First-principles data

## amorphous SiO2 with 4.1 OH per nm², TiBr4 adsorbed, 1.45 nm² cell, gas at 10 Pa
transition-state theory on ωB97M-V//r2SCAN+rVV10 results
remark: not checked against measurements; one patch of a glass that a learned potential made; the reference surface relaxed to a lower form; the slab has a lower form
common logarithm of the fraction of sites occupied by the intact molecule at equilibrium at 250 °C, disregarding reactions: -7.0

## gas-phase dissociative ionization e⁻ + SnMe3(OH) → SnMe2(OH)⁺ + CH3 + 2 e⁻
B2GP-PLYP-D3(BJ)//ωB97X-D3(BJ) results
remark: not checked against measurements
thermochemical threshold at 0 K: 9.45 eV